First-principles data

Crystal	Symmetry	System	Theory	Remark	Energy of formation [eV]
CoFeGa	I4mm	neutral Ga(Co) defect, supercell size: 27 atoms, reference: pure elements	PET-OMat-S (machine-learned potential)	-	0.94
Ta4Ru5Zn	P4/mmm	neutral H interstitial, 40-atom cell, from the pure elements	BEEF-vdW	doubtful: it includes the strain energy of another functional's geometry	0.83
S8Sn3V	R-3m	neutral Sn(S) defect (next to 2 Sn and 1 V), supercell size: 24 atoms, reference: pure elements	PBEsol	-	0.13
HfSc2Zn6	P6/mmm	neutral Hf(Sc) defect, supercell size: 27 atoms, reference: pure elements	HSE06	doubtful: it includes the strain energy of another functional's geometry	0.43
CdHgZn2Se4	Pm	neutral Zn vacancy (site 2 of 2), 32-atom cell, from the pure elements	r2SCAN	-	3.36
AlGa3Sr2	P-6m2	neutral V(Al) defect, supercell size: 24 atoms, reference: pure elements	r2SCAN	-	1.32
CrMn2Pt	P4/mmm	neutral Cr(Pt) defect, supercell size: 32 atoms, reference: pure elements	r2SCAN	doubtful: the cell may not be fully relaxed	1.20
RuSnU	P31m	neutral Sn(Ru) defect (next to 6 Sn and 3 U), supercell size: 27 atoms, reference: pure elements	PET-OMat-S (machine-learned potential)	-	2.18
HgMg2Te6Zn3	P3m1	neutral Zn(Mg) defect (site 2 of 2), supercell size: 36 atoms, reference: pure elements	PBEsol	-	0.82
Ga5RuSc	P4/mmm	neutral V(Sc) defect, supercell size: 28 atoms, reference: pure elements	HSE06	doubtful: it includes the strain energy of another functional's geometry	2.88
CuRh3	I4/mmm	neutral Cu(Rh) defect (site 1 of 2), Cu-rich case, periodic cell with 32 atoms	HSE06	doubtful: it includes the strain energy of another functional's geometry	0.75
Mo2NbS10Ti2	Cm	neutral V(Ti) defect (site 2 of 2), supercell size: 30 atoms, reference: pure elements	HSE06+D3(BJ)	doubtful: it includes the strain energy of another functional's geometry	6.34
Ni3ZnSi2	P6/mmm	neutral Zn-on-Si antisite, 36-atom cell, from the pure elements	PBEsol	-	1.14
Al3Co2Si	Fd-3m	neutral Al(Si) defect, supercell size: 24 atoms, reference: pure elements	mBEEF	doubtful: it includes the strain energy of another functional's geometry	-0.09
As4Ba2Cu3Mg	P-4m2	neutral V(As) defect (site 3 of 3), supercell size: 30 atoms, reference: pure elements	PBEsol	-	2.79
CuSnTi2	P4/mmm	neutral Sn(Ti) defect, supercell size: 32 atoms, reference: pure elements	r2SCAN	-	0.95
MnAu5Cu	P4/mmm	neutral Cu-on-Au antisite (11-fold site), 28-atom cell, from the pure elements	HSE06	doubtful: it includes the strain energy of another functional's geometry	0.11
As2S2Ti7	Imm2	neutral V(Ti) defect (3-fold site), supercell size: 33 atoms, reference: pure elements	r2SCAN+SOC	doubtful: it includes the strain energy of another functional's geometry	2.56
Hf3Zr2C5	I4/mmm	neutral Hf vacancy (site 2 of 2), 50-atom cell, from the pure elements	PBEsol	-	9.61
Ca2MgZn4Al3	P-4m2	neutral Ca-on-Al antisite (5-fold site), 30-atom cell, from the pure elements	HSE06	doubtful: it includes the strain energy of another functional's geometry	1.56
Hf3Zr3Ti2N8	Cm	neutral N vacancy (next to 2 Ti and 4 Zr), 48-atom cell, from the pure elements	PET-MAD-S 1.6 (machine-learned potential)	-	2.90
CdMgS6Zn4	R3m	neutral V(Cd) defect, supercell size: 48 atoms, reference: pure elements	LDA	doubtful: it includes the strain energy of another functional's geometry	3.87
CdHg2S4Zn	R3m	neutral V(S) defect (next to 1 Hg and 3 Zn), supercell size: 32 atoms, reference: pure elements	r2SCAN	-	2.08
Pt4Se8Te2Ti	P3m1	neutral V(Te) defect (site 1 of 2), supercell size: 45 atoms, reference: pure elements	SevenNet-l3i5 (machine-learned potential)	doubtful: it includes the strain energy of another functional's geometry	0.79
Al10Ba7	R-3m	neutral V(Ba) defect (13-fold site), Ba-rich case, periodic cell with 34 atoms	SG4	doubtful: it includes the strain energy of another functional's geometry	2.17
FeSSe	P21/c	neutral V(Fe) defect, supercell size: 24 atoms, reference: pure elements	LDA	doubtful: it includes the strain energy of another functional's geometry	2.59
Co7Ta	Fm-3m	neutral Co(Ta) defect, Ta-rich case, periodic cell with 32 atoms	r2SCAN	-	-0.44
HfRh6Sb	P4/mmm	neutral V(Sb) defect, supercell size: 32 atoms, reference: pure elements	optB86b-vdW	doubtful: it includes the strain energy of another functional's geometry	3.68
Ge3Si10Sn	R3m	neutral V(Ge) defect (site 1 of 3), supercell size: 42 atoms, reference: pure elements	r2SCAN	-	3.77
Ge8SSe7	Cm	neutral Cu(i) defect, supercell size: 32 atoms, reference: pure elements	r2SCAN+rVV10	-	1.26
Ga5AlAs2Sb4	Cm	neutral H interstitial, 36-atom cell, from the pure elements	LDA	doubtful: it includes the strain energy of another functional's geometry	0.94
Ta2Pt9In	P4/mmm	neutral Pt vacancy (site 2 of 4), 24-atom cell, from the pure elements	r2SCAN+SOC	doubtful: it includes the strain energy of another functional's geometry	1.83